Computed values

crystal; symmetry; case; theory; remark; result; expt.
Pt3Ag2Cu; P-3m1; +2% uniaxial strain along [11-20], other dimensions held; GGA-PBEsol; -; lowest optical phonon at the zone centre (negative if imaginary) 33.73 cm⁻¹; -
Sc3CdN; Pm-3m, no. 221; -; MACE-MPA-0 (machine-learned potential); -; lowest optical phonon at the zone centre (negative if imaginary) 141.2 cm⁻¹; -
BiAlZnTe; R3m, no. 160; -; r²SCAN; -; "lowest optical phonon at the zone centre (negative if imaginary) 39.48 cm⁻¹; mean lattice thermal conductivity at 300 K 12.20 W/(m K); lattice thermal conductivity across the c axis at 300 K 11.93 W/(m K); lattice thermal conductivity along the c axis at 300 K 12.73 W/(m K); mean lattice thermal conductivity at 300 K with a single isotope of each element 12.40 W/(m K)"; -
beta1-Ni3Si; -; strained +6.75% in shear between [110] and [001]; GFN1-xTB (tight binding); -; lowest optical phonon at the zone centre (negative if imaginary) -89.37 cm⁻¹; -
WC-type ZrS; P-6m2; -2% biaxial strain in the (10-10) plane; GGA-PBEsol; -; lowest optical phonon at the zone centre (negative if imaginary) 338.4 cm⁻¹; -
Ga2In2Ba; I4/mmm, no. 139; -; HSEsol+SOC; -; lowest optical phonon at the zone centre (negative if imaginary) 28.00 cm⁻¹; -
FeS; P4/nmm, no. 129; uniaxially strained by +2% along [100], zero transverse strain; r2SCAN+D3(BJ); -; lowest optical phonon at the zone centre (negative if imaginary) 258.5 cm⁻¹; -
TiSi5C6; P3m1, no. 156; -; GGA-PBEsol; -; lowest optical phonon at the zone centre (negative if imaginary) 87.84 cm⁻¹; -
Tl2HSBr; P21/m, no. 11; +2% [100] uniaxial strain; GGA-PBEsol; -; "lowest optical phonon at the zone centre (negative if imaginary) 25.82 cm⁻¹; mean electronic relative permittivity 7.067; long-wavelength refractive index (mean over directions) 2.658"; -
Cu2SrO2; I41/amd, no. 141; -; SevenNet-l3i5 (machine-learned potential); -; lowest optical phonon at the zone centre (negative if imaginary) 66.48 cm⁻¹; -
TaSnS3Se; P3m1, no. 156; -; r2SCAN+rVV10; -; lowest optical phonon at the zone centre (negative if imaginary) 24.49 cm⁻¹; -
SnPt2Rh; P4/mmm, no. 123; -; r²SCAN; -; lowest optical phonon at the zone centre (negative if imaginary) 97.01 cm⁻¹; -
tetragonal WO3; P4/ncc, no. 130; uniaxially strained by +3% along [110], zero transverse strain; r²SCAN; -; lowest optical phonon at the zone centre (negative if imaginary) -282.3 cm⁻¹; -
hexagonal Pd2Ge; -; -3% equibiaxial strain in (0001), other strain components zero; r²SCAN; -; lowest optical phonon at the zone centre (negative if imaginary) 73.24 cm⁻¹; -
CrTiC2; R3m, no. 160; -; vdW-DF3-opt2; -; lowest optical phonon at the zone centre (negative if imaginary) 267.5 cm⁻¹; -
Al2Cd2Se3Te2; P-3m1, no. 164; -; LDA+U; -; lowest optical phonon at the zone centre (negative if imaginary) 29.77 cm⁻¹; -
BiLuO3; R-3, no. 148; at a pressure of 4 GPa; GGA-PBEsol; -; "lowest optical phonon at the zone centre (negative if imaginary) 107.2 cm⁻¹; mean electronic relative permittivity 5.774; long-wavelength refractive index (mean over directions) 2.403; birefringence (extraordinary less ordinary index) -0.040"; -
MgGeTeO6; P312, no. 149; -; SevenNet-l3i5+D3(BJ) (machine-learned potential); -; lowest optical phonon at the zone centre (negative if imaginary) 140.7 cm⁻¹; -
In3B2As5; I-4m2, no. 119; -; PET-MAD-S 1.6 (machine-learned potential); -; lowest optical phonon at the zone centre (negative if imaginary) 34.81 cm⁻¹; -
Mg3BN3; P4/mmm; -; PET-OMAD-S (machine-learned potential); -; "lowest optical phonon at the zone centre (negative if imaginary) 160.2 cm⁻¹; mean lattice thermal conductivity at 300 K 15.66 W/(m K); lattice thermal conductivity across the c axis at 300 K 17.39 W/(m K); lattice thermal conductivity along the c axis at 300 K 12.20 W/(m K); mean lattice thermal conductivity at 300 K with a single isotope of each element 16.31 W/(m K)"; -
AgCuBr6; R-3; -; HSE; doubtful: a missing or small moment may come from starting with too little spin, or none; lowest optical phonon at the zone centre (negative if imaginary) -100.8 cm⁻¹; -
NaSnAs; R3m; -; GGA-PBEsol; -; lowest optical phonon at the zone centre (negative if imaginary) 92.59 cm⁻¹; -
MnW3Ta2; R-3m, no. 166; -; MACE-MPA-0 (machine-learned potential); -; lowest optical phonon at the zone centre (negative if imaginary) 95.03 cm⁻¹; -
KBa2SbO; P4/mmm; -; MACE-MPA-0 (machine-learned potential); -; lowest optical phonon at the zone centre (negative if imaginary) -35.08 cm⁻¹; -
Zn2SSe; I-42d; +1% biaxial strain in the (110) plane; HSE; -; lowest optical phonon at the zone centre (negative if imaginary) 80.78 cm⁻¹; -
α-quartz SiO2; P3221; -; HSE; -; lowest optical phonon at the zone centre (negative if imaginary) 120.4 cm⁻¹; -
NiSiO3; R-3, no. 148; -1.5% [0001] uniaxial strain; r²SCAN; -; lowest optical phonon at the zone centre (negative if imaginary) 212.7 cm⁻¹; -
GaInBP3; P63mc, no. 186; -3% equibiaxial strain in (0001); GGA-PBEsol; -; lowest optical phonon at the zone centre (negative if imaginary) 35.96 cm⁻¹; -
V2Fe; Cmcm; -; MACE-MPA-0 (machine-learned potential); -; lowest optical phonon at the zone centre (negative if imaginary) 130.9 cm⁻¹; -
AlCuPt2; Pmmm, no. 47; -; HSE; -; lowest optical phonon at the zone centre (negative if imaginary) 89.41 cm⁻¹; -
Zn2GeO4; I-42m, no. 121; -; GGA-PBEsol; -; "lowest optical phonon at the zone centre (negative if imaginary) 133.8 cm⁻¹; mean electronic relative permittivity 3.710; long-wavelength refractive index (mean over directions) 1.926; birefringence (extraordinary less ordinary index) 0.022"; Zn2GeO4 (R-3): refractive index = 1.802 (at 589 nm, greatest principal value)
HfSc2MgN4; P2/m, no. 10; uniaxially strained by +3% along [100], zero transverse strain; r²SCAN; -; lowest optical phonon at the zone centre (negative if imaginary) 104.2 cm⁻¹; -